Formula  Symmetry  Case  Theory  Substitution energy [eV]
AlN (aluminum nitride)  -  ruthenium replacing aluminum (Ru_Al), 1 out of 36  r²SCAN  6.97
Sr2MgGa3Sn4  C222  Bi substituting for Sn (site 1 of 3), 1 in 12  PBEsol  0.27